{"formula": "Mn2CuGa", "sg": "Fm-3m", "case": "(331) surface", "xc": "r2SCAN", "surface formation energy [J m⁻²]": 1.6}
{"formula": "FePdPt", "sg": "P4mm", "xc": "r2SCAN", "ρ_calc [g/cm³]": 13.86, "energy above the lowest-energy combination of other phases [meV/atom]": 17, "atomization energy per atom [eV per atom]": 5.04, "DOS at E_F [per eV per atom]": 0.70}
{"formula": "In6B", "sg": "C2/m", "xc": "r2SCAN", "V/N [Å³/atom]": 24}
{"formula": "ZnIn2SnO6", "sg": "Pna2_1", "xc": "r2SCAN+rVV10", "net magnetic moment μ [μ_B/atom]": 0.0}
{"formula": "B2O3", "sg": "Pbcn", "case": "(110) surface", "xc": "r2SCAN", "ionization energy [eV]": 8.2}
{"formula": "SrMoSiO6", "sg": "P2/c", "xc": "r2SCAN", "net magnetic moment μ [μ_B/atom]": 0.0}
{"formula": "ZnCr4N5", "sg": "I4/m", "xc": "r2SCAN", "ΔH_f [eV per atom]": -0.6}
{"formula": "Cs2LiYF6", "sg": "Fm-3m", "xc": "G₀W₀@r2SCAN (with r2SCAN's spin-orbit coupling added)", "smallest direct bandgap in single-shot GW (G₀W₀) with spin–orbit effects [eV]": 11.58, "theoretical G0W0+SOC direct–fundamental gap difference [eV]": 0.00}
{"formula": "Co20Ni3B6", "sg": "Fm-3m", "xc": "r2SCAN", "shear modulus [GPa]": 87, "E [GPa]": 232}
{"formula": "MnB2", "sg": "R-3m", "xc": "r2SCAN", "shear modulus [GPa]": 185, "E [GPa]": 417}
{"formula": "low-temperature tetragonal La2NiO4 (113) surface", "xc": "r2SCAN+U", "surface formation energy [J m⁻²]": 1.2}
{"formula": "Cr3Ni3Pd", "sg": "Cmcm", "xc": "r2SCAN", "ρ_calc [g/cm³]": 8.46, "energy above the lowest-energy combination of other phases [meV/atom]": 34, "atomization energy per atom [eV per atom]": 4.08, "DOS at E_F [per eV per atom]": 0.78}